When cubic NbAlO₄ (F4̄3m, cubic) is calculated with PBEsol, the frequency of the lowest Γ-point optical mode (negative values denote imaginary frequencies) is 50.95 cm⁻¹, the direction-averaged optical dielectric constant is 2.318, the static refractive index n(0) averaged over directions is 1.523 and the birefringence Δn (n_e − n_o) is 0.000.
When cubic PdNi₃Ru₄P₄ (P4̄3m, cubic) is calculated with BEEF-vdW, the Voigt–Reuss–Hill shear modulus is 83.37 GPa, the polycrystalline Young's modulus (Hill) is 220.5 GPa, the highest Γ-point phonon frequency of the simulation cell is 435.9 cm⁻¹, the alloy formation enthalpy from the F4̄3m parent compounds RuPdP and RuNiP is 14.29 meV/atom, the Hill-averaged Poisson ratio is 0.323 and the polycrystalline longitudinal elastic wave velocity v_l is 6.201 km/s.
We ran PET-OMat-S (machine-learned potential) on trigonal TiSi₅C₆ (P3m1, trigonal) and found that its formation energy is -0.19 eV/atom.
When tetragonal SnAlNaTe₄ (I4̄, tetragonal) is calculated with PET-OMat-S (machine-learned potential), the Voigt–Reuss–Hill shear modulus is 7.26 GPa, the polycrystalline Young's modulus (Hill) is 18.64 GPa, the elastic tensor component C11 is 24.94 GPa, the elastic tensor component C12 is 6.58 GPa, the elastic tensor component C13 is 12.30 GPa and the elastic tensor component C33 is 16.98 GPa.
We ran r2SCAN0 on monoclinic ordered Ga₀.₂₅Al₀.₇₅P₀.₂₅As₀.₇₅ (Cm, monoclinic) (-1% biaxial strain in the (010) plane) and found that its calculated E_g (direct) is 3.337 eV.
When trigonal Cu₃O (P3̄1m, trigonal) (at 3 GPa) is calculated with r2SCAN, the a is 4.695 angstrom, the cell length c is 4.410 angstrom, the ρ is 8.152 g/cm3, the average nearest-neighbour interatomic distance is 2.046 angstrom, the shortest center-to-vertex distance in the O coordination polyhedron is 2.046 angstrom and the first-shell O bond distance (max.) is 2.046 angstrom.
When cubic AlCr₃ (Fm3̄m, cubic) is calculated with OFR2 (remark: doubtful), the magnetic moment is 0.74 μB per atom.
We ran HSE06 on cubic TlCu₄Mg (F4̄3m, cubic) and found that its calculated electronic band gap is 0.00 eV.